Computed values

Ta2HfS2Se4 in P3m1, no. 156, P = 1 GPa by r2SCAN+D3(BJ) → calculated band gap 0.00 eV